{"compound": "wurtzite ZnS", "space_group": "P63mc", "method": "GGA-PBEsol", "calculated lowest direct band-gap energy E_dir [eV]": 2.163, "measured": "band gap 3.91 eV (2H, 2 K, gap at Gamma)"}
{"compound": "CsVBr3", "space_group": "P63/mmc", "system": "in the unit cell of CsCdBr3", "method": "GGA-PBEsol", "⟨dNN⟩ [Å]": 2.866, "avg. NN distance at the V site (6 neighbors) [Å]": 2.627}